[DFT (PBEsol)] ZrNbO4 [P4/mmm]: cell length a = 3.552 Å, unit-cell parameter c = 4.971 Å, volumetric mass density = 6.570 g/cc, average distance from each atom to its closest neighbor = 2.157 Å, shortest O–X distance (X in the first shell) = 2.151 Å, distance from O to its farthest first-shell neighbor = 2.543 Å
[r2SCAN meta-GGA] AgCuIn4 [I422], +1% uniaxial strain along [001]: cell length a = 6.809 Å, unit-cell parameter c = 5.435 Å, volumetric mass density = 8.313 g/cc, average distance from each atom to its closest neighbor = 2.840 Å, shortest Cu–X distance (X in the first shell) = 2.717 Å, distance from Cu to its farthest first-shell neighbor = 2.902 Å
[DFT (PBEsol)] Sr₂TiNbO₆ [P4/mmm, no. 123]: cell length a = 5.591 Å, unit-cell parameter c = 3.970 Å, volumetric mass density = 5.513 g/cc, average distance from each atom to its closest neighbor = 2.138 Å, shortest Sr–X distance (X in the first shell) = 2.795 Å, distance from Sr to its farthest first-shell neighbor = 2.801 Å
[DFT (PBE)] CaZnF₄ [I4₁/a, no. 88]: cell length a = 5.351 Å, unit-cell parameter c = 11.22 Å, volumetric mass density = 3.750 g/cc, average distance from each atom to its closest neighbor = 2.025 Å [expt.: a = 5.279, c = 11.021 Å (scheelite)]